{"formula": "BaSbO₃", "sg": "C2/m", "case": "+2.25% axial strain in the [001] direction", "xc": "PBEsol", "volume [Å³ per atom]": 15.2}
{"formula": "VSi₂C₃", "sg": "Cmc2₁", "case": "ordered, space group Cmc21, 56% unlike pairs", "xc": "r²SCAN", "volume [Å³ per atom]": 10.9}
{"formula": "Rb₂MgMnF₆", "sg": "P4/mmm", "case": "biaxial ε∥ = +1.5%, (001) plane", "xc": "MACE-MPA-0 (machine-learned potential)", "remark": "not the ground state", "volume [Å³ per atom]": 15.6}
{"formula": "C₄Cl₃CoO₄Pb", "sg": "R3", "xc": "HSE06+D3", "remark": "doubtful", "hole mass (harmonic mean over directions) [m_e]": 4.418}
{"formula": "C14H10Br2", "sg": "P21/c", "case": "at 1.5 GPa", "xc": "GW (G0W0 from PBE)", "calculated smallest direct gap [eV]": 5.516}
{"formula": "CaIr5", "sg": "P6/mmm", "case": "on the lattice of CaCo5", "xc": "LDA", "density of states within about 0.2 eV of the Fermi level [states/eV per atom]": 0.994}
{"formula": "Ti₃Co₂Cu", "sg": "P4/mmm", "case": "[001], [100] shear strain component = +0.75%", "xc": "LDA (VWN)", "density of states within about 0.2 eV of the Fermi level [states/eV per atom]": 1.217}
{"formula": "U₂W", "sg": "I4/mmm", "xc": "PBEsol+D3(BJ)-ATM+SOC", "volume [Å³ per atom]": 18.0}
{"formula": "Zr2PtNi3Si4", "sg": "P-4m2", "xc": "HSE06", "density of states within about 0.2 eV of the Fermi level [states/eV per atom]": 0.286, "shear modulus (Hill average) [GPa]": 77.68, "Young's modulus (Hill average) [GPa]": 205.3, "elastic constant C11 [GPa]": 293.9, "elastic constant C12 [GPa]": 116.5, "elastic constant C13 [GPa]": 150.7}
{"formula": "ordered Cd₀.₇₅Zn₀.₂₅S₀.₇₅Te₀.₂₅", "sg": "P3m1", "case": "+1% axial strain in the [112̄0] direction", "xc": "N12", "energy relative to the unstrained cell [meV/atom]": 0.178, "uniaxial stress, positive in tension [GPa]": 0.419}
{"formula": "Cs₂NaSbO₄", "sg": "I4̄", "xc": "PBEsol", "lowest optical phonon at the zone centre (negative if imaginary) [cm⁻¹]": 30.29, "mean electronic relative permittivity": 3.055, "long-wavelength refractive index (mean over directions)": 1.748, "birefringence (extraordinary less ordinary index)": -0.018}
{"formula": "Ca₃NdPd₄", "sg": "P4/mmm", "xc": "r²SCAN", "magnetic moment [μB per atom]": 0.42}
{"formula": "Np", "sg": "P4/nmm", "case": "biaxial ε∥ = +3%, (001) plane", "xc": "r²SCAN", "strain normal to the (001) plane [%]": -2.996}
{"formula": "LaMnSiN", "sg": "P4/nmm", "xc": "PET-OMat-S (machine-learned potential)", "remark": "without LO-TO splitting", "highest zone-center phonon [cm⁻¹]": 672}
{"formula": "ScTaPt₄Ga₂", "sg": "P6̄m2", "case": "under 6 GPa", "xc": "PBEsol", "density of states within about 0.2 eV of the Fermi level [states/eV per atom]": 0.430}
{"formula": "BaAg2AlSe4", "sg": "I-42m", "xc": "r2SCAN+SOC", "formation energy [eV per atom]": -1.01}
{"formula": "MoTaS4", "sg": "P-6m2", "case": "-1% uniaxial strain along [0001]", "xc": "r2SCAN-L", "density of states within about 0.2 eV of the Fermi level [states/eV per atom]": 0.413}
{"formula": "ordered Zr₃Co₂Si₁.₅Ge₁.₅", "sg": "Amm2", "xc": "BEEF-vdW", "remark": "doubtful: it includes the strain energy of another functional's geometry", "formation energy [eV per atom]": -0.76}
{"formula": "Ag₂Al", "sg": "Pmmn", "case": "biaxial ε∥ = -1.5%, (001) plane", "xc": "PBEsol", "volume [Å³ per atom]": 16.1}
{"formula": "ordered Sn₀.₂₅Ge₀.₇₅Se₀.₅Te₀.₅", "sg": "Pm", "xc": "rev-vdW-DF2", "shortest distance from Ge to its first shell of neighbours [Å]": 2.581, "longest distance from Ge to its first shell of neighbours [Å]": 3.295}
{"formula": "Zr₃Ni₄Ge₂Si₂", "sg": "Immm", "xc": "HISS", "calculated band gap [eV]": 0.00}
{"formula": "C20H46N2O2Zn2", "sg": "P-1", "xc": "r2SCAN+D3(BJ)", "remark": "doubtful: the cell isn't fully relaxed", "electron effective mass [electron masses]": 1.13}
{"formula": "Ir₃Fe₃Pt", "sg": "Cmcm", "xc": "TM", "density of states within about 0.4 eV of the Fermi level [states/eV per atom]": 0.999, "largest spin moment on one atom [μB]": 2.797}
{"formula": "HfTaSnSe₆", "sg": "Cm", "xc": "r2SCAN+D3(BJ)", "formation energy [eV per atom]": -0.94}
{"formula": "GeP2O6F2", "sg": "P-3", "case": "on the lattice of SnP2O6F2", "xc": "LDA", "electron effective mass [electron masses]": 1.33}
{"formula": "Ni₄InSn₂Sb", "sg": "I4/mmm", "xc": "HSE06", "density of states within about 0.2 eV of the Fermi level [states/eV per atom]": 0.490}
{"formula": "Au₃Zn", "sg": "Immm", "xc": "MACE-MPA-0 (machine-learned potential)", "shear modulus (Hill average) [GPa]": 18.48, "Young's modulus (Hill average) [GPa]": 52.77, "Poisson's ratio (Hill average)": 0.428, "longitudinal speed of sound in a polycrystal [km/s]": 3.054, "transverse speed of sound in a polycrystal [km/s]": 1.083, "elastic Debye temperature [K]": 141.7}
{"formula": "LiMn3C", "sg": "Pm-3m", "xc": "SevenNet-l3i5 (machine-learned potential)", "formation energy [eV per atom]": -0.05}
{"formula": "ordered In₀.₈Ga₀.₂N", "sg": "I4̄", "case": "biaxial ε∥ = +1.2%, (001) plane", "xc": "r²SCAN", "volume [Å³ per atom]": 14.8}
{"formula": "PSeCl", "sg": "P21/m", "xc": "LDA", "electron effective mass [electron masses]": 0.41}
{"formula": "EuCo₄P₃", "sg": "P4/mmm", "xc": "HSE06", "magnetic moment [μB per atom]": 0.87}
{"formula": "RuAgCu₂", "sg": "P2/m", "case": "with the lattice vectors of NiAgCu₂", "xc": "optB86b-vdW", "density of states within about 0.2 eV of the Fermi level [states/eV per atom]": 0.687, "mean Fermi velocity [10⁵ m/s]": 3.755}